DFT-PBEsol gives WVSe4 (tungsten vanadium selenide) [P-6m2, no. 187] a N(E) within ~0.2 eV of E_F of 0.269 states/eV per atom, a degree of spin polarisation around E_F of -27.57 % and a maximum site-projected spin moment of 1.022 Bohr magnetons.
PET-OMAD-S+D3(BJ) (machine-learned potential) predicts that Y2Sc3Al2N7 (yttrium scandium aluminum nitride) [R3m, no. 160] has a heat of formation of -1.82 eV per atom.
rev-vdW-DF2 predicts that TaAs [P63mc] has a volume of 18.7 A^3/atom.
revPBE+SOC predicts that BaAl4 [I4/mmm] has a computed electronic band gap of 0.00 eV.
MACE-MPA-0 (machine-learned potential) gives TiSiO4 [Pmc21] a heat of formation of -3.05 eV per atom.
DFT-PBEsol gives La2Sn2O7 [Fd-3m] (-3% biaxial strain in the (001) plane) a m_e* of 0.36 m_0.
DFT-PBEsol gives Al2B2N3Sb [P3m1] (at 10 GPa) a lattice parameter a of 3.050 angstrom, a lattice parameter c of 10.41 angstrom, a ρ of 4.739 g/cm³, a nearest-neighbor distance averaged over all atoms of 1.713 angstrom, a shortest Al nearest-neighbour distance of 1.858 angstrom and a maximum first-shell Al–neighbour separation r_max of 1.870 angstrom.
DFT-PBEsol gives La5ScO9 (lanthanum scandium oxide) [R3, no. 146] (remark: doubtful: it includes the strain energy of another functional's geometry) a heat of formation of -3.46 eV per atom.